First-principles data

We ran a calculation of effective masses (r2SCAN on HSE06+D3's structure, without spin-orbit coupling) on PbAsO3Cl in P-3 and found that its lowest hole effective mass in any crystal direction is 0.71 m0, its hole effective mass in the heaviest direction is 1.08 m0, its separation ΔE between the top valence band and the next lower band at the hole band edge is 0.87 eV, its smallest splitting between the lowest and next conduction bands near the conduction band minimum is 1.56 eV and its minimum splitting between the top two valence bands near the VBM is 0.57 eV.